DFT results

At the r2SCAN-D4//ωB97X-D3(BJ) level, bond scission in a free W(CO)4(N2) molecule to form W(CO)3(N2) and CO (remark: not checked against measurements) shows a bond dissociation energy at 0 K of 2.05 eV. According to transition-state theory on rev-vdW-DF2//r2SCAN+rVV10, the reaction O-H* + SiMe3(NMe2) → O-SiMe3* + HNMe2 (SiMe3(NMe2) = (dimethylamino)trimethylsilane) on amorphous TiO2 with 4.1 OH per 100 Å² of surface (cell footprint 1.46 nm², gas pressure set to 10 Pa) (remark: this method missed its lab check on sticking probabilities; one patch of a glass that a learned potential made) has a Arrhenius activation energy of the reaction from the adsorbed state (250 °C) of 0.31 eV, a log10 of the rate constant of the reaction from the adsorbed state in s⁻¹ (250 °C) of 9.8, a log10 of the reverse rate constant in s⁻¹ (250 °C) of 3.6 and a log10 of the reaction probability per collision (250 °C) of -1.1.